[r2SCAN] an O vacancy near the interface of amorphous HfO2 on amorphous SiO2, 1.5 Å into the amorphous SiO2 from interface 1, total charge 0, reaction: the O vacancy + H2 → 2 H on its cations (remark: one path at one site in one model; the H2 is bound to the site; only H's modes are counted; not checked against measurements): zero-point correction to the forward barrier (with hydrogen) = -0.066 eV, zero-point correction to the forward barrier (with deuterium) = -0.047 eV, zero-point correction to the reverse barrier (with hydrogen) = -0.071 eV, zero-point correction to the reverse barrier (with deuterium) = -0.051 eV, zero-point correction to the reaction energy (with hydrogen) = 0.006 eV, zero-point correction to the reaction energy (with deuterium) = 0.004 eV
[r2SCAN] amorphous In-Ga-Zn oxide (In:Ga:Zn = 10:1:1), O atom (of a hydroxyl; neighbours Ga at 1.99 Å (which has 5 O), In at 2.23 Å (4 O), In at 2.33 Å (6 O); H at 1.033 Å; 1.03 Å from the defect) at an O vacancy holding two H (charge +2; as one H on metal and a hydroxyl; the missing O was bonded to 3 In and 1 Zn; nearest metals In at 1.9 Å, In at 2.3 Å, Zn at 2.6 Å, In at 2.8 Å and In at 3.4 Å) (remark: not checked against measurements; a learned potential made the glass; without the cell's charged background, about 0.2 eV higher per unit of positive charge; with the core hole its sign may differ): initial-state O 1s binding-energy shift (relative to its element's mean in the defect-free film) = 0.81 eV, initial-state O 1s binding-energy shift (relative to the same atom without the defect) = 0.49 eV
[r2SCAN+rVV10//rev-vdW-DF2] reaction Ir(acac)3* → Ir(CH3C(O)CHC(CH2)O)(acac)2* + H* on Al/Ir-terminated IrAl(110), acac: acetylacetonate (remark: this method puts whole depositions too far uphill): reaction energy (each species adsorbed separately) = -2.14 eV
[LAK on r2SCAN geometries] amorphous In-Ga-Zn-O (In:Ga:Zn = 5:1:6), O atom (neighbours Ga at 1.89 Å (which has 3 O), Zn at 1.99 Å (4 O), Zn at 2.02 Å (4 O), Zn at 2.11 Å (4 O); 3.04 Å from the defect) at an O vacancy (charge +1; the missing O was bonded to 1 In, 1 Ga and 1 Zn; nearest metals Ga at 1.8 Å, Zn at 2.1 Å, In at 2.4 Å, Zn at 3.3 Å and Zn at 3.8 Å) (remark: not checked against measurements; a learned potential made the glass; it may ionize in a larger cell; this form is never the stable one in HSE06): isotropic ¹⁷O hyperfine coupling = -69.2 MHz, principal ¹⁷O hyperfine value (smallest in size) = -57.6 MHz, principal ¹⁷O hyperfine value (middle in size) = -58.0 MHz, principal ¹⁷O hyperfine value (largest in size) = -92.0 MHz
[r2SCAN] amorphous In-Ga-Zn oxide (In:Ga:Zn = 4:2:3), O atom (bonded to 2 In and 1 Zn; 2.38 Å from the defect) at an O vacancy holding one H (charge -1; as H on metal; the missing O was bonded to 3 In and 1 Zn; nearest metals In at 1.9 Å, In at 2.2 Å, In at 2.2 Å, In at 2.4 Å and Zn at 2.9 Å) (remark: such values missed their lab check; a learned potential made the glass; it may ionize in a larger cell; metals trap two of the electrons, and in HSE06 such forms are almost never as stable as charge +1): quadrupole coupling C_Q of ¹⁷O = 5.06 MHz, field-gradient asymmetry η = 0.69
[ωB97M-V/SMD//B3LYP-D4 with 12 explicit outer waters plus a DLPNO-CCSD(T) correction found without them] aqueous equilibrium C6H20N4²⁺ ⇌ C6H19N4⁺ + H⁺, ligand, in any protonation state: triethylenetetramine (remark: the method's mean absolute error on like measurements is 1.0 log units): pKa at 25 °C = 7.6
[LAK with a full core hole on r2SCAN geometries] amorphous indium zinc oxide with an atomic In:Zn ratio of 1:3, O atom (neighbours Zn at 1.95 Å (which has 4 O), Zn at 2.07 Å (4 O), Zn at 2.08 Å (4 O), In at 2.11 Å (5 O); 2.44 Å from the defect) at an O vacancy (charge 0; the missing O was bonded to 3 In and 1 Zn; nearest metals In at 2.0 Å, In at 2.0 Å, In at 2.7 Å, Zn at 2.7 Å and Zn at 2.9 Å), spectrum broadened by 1 eV, photon energies calibrated using the experimental ZnO peak (remark: not checked against measurements; a learned potential made the glass; it may ionize in a larger cell): peak cross-section of the O K-edge absorption (1st of 2 peaks) = 1.31 Mb, peak cross-section of the O K-edge absorption (2nd of 2 peaks) = 0.41 Mb
[r2SCAN+rVV10] dried amorphous SiO2, with strained, exposed Si and 1.4 free OH per nm², reaction [C6H5N]H* + MoCl5 → [C6H5N]MoCl4* + HCl at a full inhibitor layer of aniline (bound by aniline → C6H6N* + H*; 1.4 per nm²), less one molecule per cell,, 1.45 nm² cell (remark: one patch of a glass that a learned potential made; the slab has a lower form): Bader charge of the reacting N atom at the transition state = -1.57 e, Bader charge of the reacting H atom at the transition state = 0.41 e, Bader charge of the reacting Mo atom at the transition state = 2.07 e, Bader charge of the reacting Cl atom at the transition state = -0.50 e
[r2SCAN+rVV10] hydroxylated α-Al2O3(0001), with 15.3 bridging OH per nm², F atom (bonded to 2 Al of the surface) of reacted PF5 (split into F4HOP (with OH from the slab, with no bond to the surface) and F (on Al)), coverage 0.73 per nm² (remark: other products may be lower): shortest bond length F-Al (to the surface) = 1.79 Å, longest bond length F-Al (to the surface) = 1.91 Å, height above the adsorbate-free surface's top heavy atom = -0.1 Å
[ωB97M-V//PBE0-D3(BJ)] gas-phase reaction Sc(tBu)3 → ScH(tBu)2 + Me2C=CH2 (remark: not checked against measurements; the saddle lies below the separated products): activation enthalpy at 298 K (one step) = 69.4 kJ/mol, Gibbs energy of activation at 298 K and 1 bar (one step) = 70 kJ/mol, Gibbs energy of activation at 500 K and 1 bar (one step) = 70 kJ/mol, Gibbs energy of activation at 700 K and 1 bar (one step) = 70 kJ/mol
[harmonic transition-state theory on RPBE//rev-vdW-DF2] HCOO* dissociation to HCO* + O* at the (111) surface of iridium: log10 of the forward rate constant in s⁻¹ (200 °C) = -4.1, log10 of the forward rate constant in s⁻¹ (300 °C) = -1.1, log10 of the forward rate constant in s⁻¹ (400 °C) = 0.9, log10 of the backward rate constant in s⁻¹ (300 °C, per site at unit coverages) = 3.8
[ωB97M-V/C-PCM//B3LYP-D4 with no outer waters] the aqueous equilibrium [Sn(OH)4(H2O)2] + C2H2O4 ⇌ [Sn(C2O4)(OH)2(H2O)2] + 2 H2O, ligand, in any protonation state: oxalate (remark: not checked against measurements, and ωB97M-V/SMD's mean absolute error on binding constants is 8.1 log units): log10 of the equilibrium constant at 25 °C = 9.0
[HSE06 on r2SCAN geometries] amorphous indium gallium oxide with an atomic In:Ga ratio of 2:1, O atom (bonded to 3 In and 1 Ga; 2.67 Å from the defect) at interstitial H (charge +1; as a hydroxyl; nearest metals In at 2.5 Å, In at 2.6 Å, Ga at 2.6 Å, In at 2.6 Å and In at 2.7 Å) (remark: such values missed their lab check; a learned potential made the glass): quadrupole coupling C_Q of ¹⁷O = 3.72 MHz
[r2SCAN] Ta₂N (space group P3̄1m), Co on the Ta site, Δμ_i ≤ 0 and vacancy E_f ≥ 0 as the only bounds on the rich limits, no limits from other compounds (remark: not checked against measurements): solution energy (Ta-rich, Co from bulk Co) = 2.32 eV, solution energy (N-rich, Co from bulk Co) = 0.78 eV
[optB88-vdW//rev-vdW-DF2] CH₃NCH₂(ads) on TiSi₂(021) (C49 structure, Si termination, a < c < b) (remark: the same calculation in rev-vdW-DF2 missed its lab check on binding energies): harmonic free energy of adsorption at 10 Pa (200 °C) = -0.28 eV, harmonic free energy of adsorption at 10 Pa (300 °C) = 0.00 eV, harmonic free energy of adsorption at 10 Pa (400 °C) = 0.28 eV
[RPBE//r2SCAN+rVV10] fluorinated bixbyite In₂O₃(111) slab with 3.4 F_bridge per nm² plus 3.4 adsorbed HF per nm², removal of one surface atom as InF3(g), cell area 1.78 nm² (remark: not checked against measurements; a rebuilt layer, which a real surface needn't reach; an upper bound): removal energy (at the easiest site found, with any ligands taken from the surface) = 2.04 eV
[r2SCAN with semicore states] low-density a-InGaZnO₄ model with ρ = 5.24 g·cm⁻³, Zn atom (bonded to 4 O at 1.94 to 2.06 Å) (the higher in coupling of 2 such), sample 4, generated by quenching, no defect introduced (remark: such values missed their lab check; a learned potential made the glass): quadrupole coupling C_Q of ⁶⁷Zn = 24.0 MHz
[RPBE-D3//r2SCAN+rVV10] GeH₄ on a clean germanium (100) surface, p(2×2) reconstruction with asymmetric (buckled) dimers, coverage 0.78 per nm², reacted: split into GeH3 (on Ge) and H (on Ge), 1 Ge-H bond opened (remark: the same calculation in r2SCAN+rVV10 missed its lab check; other products may be lower): reactive adsorption energy from the gas (negative if exothermic) = -0.97 eV
[HSE06] monoclinic P21/c phase of Hf₀.₅Zr₀.₅O₂ with 12.5% substitutional Mo on the cation sublattice, compensated by vacancies on 6.25% of the same sublattice, stress-free, Zr₁₄Hf₁₂Mo₄O₆₄ SQS supercell, one configuration (remark: not checked against measurements): mean optical permittivity = 4.47
[PBEsol ΔSCF on r2SCAN+rVV10 geometries] clean β-Si₃N₄(0001) surface, surface Si atom (bonded to 3 N, and to S of the adsorbate; 0.1 Å below the adsorbate-free surface's top heavy atom) beside reacted H2S (split into SH (on Si) and H (on N)), surface coverage 0.67 nm⁻² (remark: its lab check passed, but had no case like this; the surface is metastable, as it has a lower form; other products may be lower): core-level Si 2p3/2 binding energy (from the vacuum level of the adsorbate-free surface, calibrated to one measured line) = 107.03 eV, core-level Si 2p3/2 binding-energy shift (relative to the substrate's own line) = 0.31 eV
[rev-vdW-DF2//r2SCAN+rVV10] initially bare TiN(100), after adsorbing 22.4 O per nm², 0.71 nm² cell (remark: a rebuilt layer, which a real surface needn't reach; the slab may be too thin): work function = 5.17 eV, change in work function from the unmodified surface = 1.98 eV
[RPBE + defect scattering theory] CoSi₂ (space group Fm3̄m), P on the Si site (remark: not checked against measurements): residual resistivity in the dilute limit = 0.662 μΩ cm per at.%
[r2SCAN+rVV10] a free-standing (101) film of 8 cation layers cut from polar orthorhombic (Pca21) HfO2, polar axis c, with 1 × (O added as a peroxide) on each face per 36 Å² cell (remark: the same calculation in HSE06 missed its lab check; it may have no barrier to the lower form; only metastable; the k-mesh can miss a band edge): ionisation energy (from the bulk band edge, polarization's positive face) = 6.89 eV, ionisation energy (from the bulk band edge, polarization's negative face) = 9.04 eV
[rev-vdW-DF2//r2SCAN+rVV10] 4H-SiC(0001) with bilayer steps and an adsorbed H layer, reaction SiH4(g) + H* → SiH3* + H2(g) (exchange with a surface group; the molecule's Si atom gives one of its own H atoms to the leaving group, and takes the surface's) at a surface C atom at a step's edge, surface supercell of 2.62 nm² (remark: not checked against measurements): adsorption energy before reaction (negative if bound) = -0.21 eV, reaction energy (from the separated reactants to the separated products) = 0.35 eV, reaction energy (from the separated reactants to the adsorbed products, before desorption) = 0.32 eV, desorption energy of the gaseous product = 0.03 eV